Simulation summary

Crystal	Space group	Functional	Result
KNaPrTaO5	P4/nmm, no. 129	r2SCAN	mean Bader effective charge Q_B of K 0.86 e; mean Bader effective charge Q_B of Na 0.87 e; mean Bader effective charge Q_B of Pr 2.25 e; mean Bader effective charge Q_B of Ta 2.83 e; mean Bader effective charge Q_B of O -1.36 e
Nb2BN	Cmcm, no. 63	r2SCAN	mean Bader effective charge Q_B of Nb 1.39 e; mean Bader effective charge Q_B of B -1.02 e; mean Bader effective charge Q_B of N -1.75 e
Ni7Pt5	C2/m	r2SCAN	mean Bader effective charge Q_B of Ni 0.32 e; mean Bader effective charge Q_B of Pt -0.45 e
SrEuSi2N4	I-4, no. 82	r2SCAN	mean Bader effective charge Q_B of Sr 1.47 e; mean Bader effective charge Q_B of Eu 1.44 e; mean Bader effective charge Q_B of Si 3.14 e; mean Bader effective charge Q_B of N -2.30 e
CrMnPtZn	F-43m, no. 216	r2SCAN	mean Bader effective charge Q_B of Cr 0.68 e; mean Bader effective charge Q_B of Mn 0.62 e; mean Bader effective charge Q_B of Pt -1.50 e; mean Bader effective charge Q_B of Zn 0.20 e
Sc5Hf5Ge6	Amm2, no. 38	r2SCAN	mean Bader effective charge Q_B of Sc 1.40 e; mean Bader effective charge Q_B of Hf 1.07 e; mean Bader effective charge Q_B of Ge -2.06 e
CsLiCdBr4	P2_1/m, no. 11	r2SCAN+rVV10	mean Bader effective charge Q_B of Cs 0.86 e; mean Bader effective charge Q_B of Li 0.89 e; mean Bader effective charge Q_B of Cd 1.03 e; mean Bader effective charge Q_B of Br -0.69 e
YCoIrGe2	I-4m2, no. 119	r2SCAN	mean Bader effective charge Q_B of Y 1.75 e; mean Bader effective charge Q_B of Co -0.09 e; mean Bader effective charge Q_B of Ir -1.19 e; mean Bader effective charge Q_B of Ge -0.24 e
VS4I	P-1	r2SCAN+rVV10	mean Bader effective charge Q_B of V 1.52 e; mean Bader effective charge Q_B of S -0.35 e; mean Bader effective charge Q_B of I -0.10 e
SrPt5Si3	Cmcm, no. 63	r2SCAN	mean Bader effective charge Q_B of Sr 1.48 e; mean Bader effective charge Q_B of Pt -1.02 e; mean Bader effective charge Q_B of Si 1.20 e
Mg2Zr5O12	P-1, no. 2	r2SCAN	mean Bader effective charge Q_B of Mg 1.77 e; mean Bader effective charge Q_B of Zr 2.67 e; mean Bader effective charge Q_B of O -1.41 e
TlHfS2Cl	P21/m	r2SCAN+rVV10	mean Bader effective charge Q_B of Tl 0.71 e; mean Bader effective charge Q_B of Hf 2.29 e; mean Bader effective charge Q_B of S -1.16 e; mean Bader effective charge Q_B of Cl -0.68 e